Simulation summary

Within ωB97X-D3(BJ), the reactant complex of the gas-phase protolysis TaCl5 + CH3CH(CH3)OH → Ta(CH3CH(CH3)O)Cl4 + HCl (singlet) is found to have a Ta–Cl separation for the bond that undergoes scission in the reaction of 2.34 angstrom, a tantalum-chlorine bond order from Mayer analysis for the bond that the reaction breaks of 1.06, a H–O separation for the bond that undergoes scission in the reaction of 0.97 angstrom, a hydrogen-oxygen bond order from Mayer analysis for the bond that the reaction breaks of 0.92, a d(Ta–O) for the bond formed by the reaction of 2.23 angstrom and a Mayer bond order of the Ta–O bond formed in the reaction of 0.38.